Calculated properties

Calculations on Hf0.5Zr0.5O2 in the tetragonal P42/nmc phase with 6.25% cerium substitution on the cation sublattice (polar-phase (111) in-plane lattice, ε∥ = -1%, this phase in its lowest-energy epitaxial orientation, single quasirandom Hf15Zr15Ce2O64 supercell) with r2SCAN+rVV10 yield an effective coordination number of Ce of 7.6, a mean bond length of Ce of 2.291 Å, an effective coordination number of Hf of 6.6, a mean bond length of Hf of 2.138 Å, an effective coordination number of Zr of 6.7 and a mean bond length of Zr of 2.156 Å.